First-principles data

Sr2Pt4GeAs3 (P-4m2); r2SCAN meta-GGA; reflectance (450 nm) 39 %; reflectance (550 nm) 45 %; reflectance (633 nm) 54 %; reflectance (650 nm) 54 %
rhombohedral ZnRh₂Ba (R3m, no. 160); r2SCAN meta-GGA; reflectance (450 nm) 45 %; reflectance (550 nm) 50 %; reflectance (633 nm) 52 %; reflectance (650 nm) 53 %